Simulation summary

Q: What does HSE06 + one-dimensional multiphonon theory give for N on O's site in θ-Al2O3 (space group C2/m) (on the O site with 3 Al neighbours at a mean 1.79 Å, net spin 0 μB at charge +1 and 1 μB at charge 0) (remark: a lower electronic state was found; from an extrapolated curve; such values missed their lab check badly, and real capture can be far faster)?
A: The σ_n(T = 300 K) for direct multiphonon capture of an electron at a defect of charge +1 is 1.5e-14 cm², the σ_n(T = 150 K) for direct multiphonon capture of an electron at a defect of charge +1 is 2.8e-14 cm², the σ_n(T = 450 K) for direct multiphonon capture of an electron at a defect of charge +1 is 1.1e-14 cm², the direct multiphonon rate coefficient for electron capture at T = 300 K into the defect with initial charge q = +1 is 2.8e-07 cm³/s and the E_a of the electron capture cross section around 300 K, defect initially in charge state +1 is -0.02 eV.